Q: What does LAK ΔSCF on r²SCAN geometries give for an O atom (neighbours Zn at 1.92 Å (which has 3 O), Zn at 1.95 Å (4 O), Zn at 2.05 Å (5 O), In at 2.16 Å (6 O); 2.74 Å from the defect) at interstitial H (charge -1; as H on metal; nearest metals Zn at 1.7 Å, In at 1.8 Å, Ga at 2.5 Å, Zn at 3.3 Å and Zn at 3.3 Å) in amorphous InGaZnO₄ quenched at 270 K/ps (remark: not checked against measurements; a learned potential made the glass; usually not the lowest form at this charge; without the cell's charged background, about 0.2 eV higher per unit of positive charge)?
A: The O 1s core-level shift (CLS) from the mean O binding energy in the pristine film is -0.27 eV.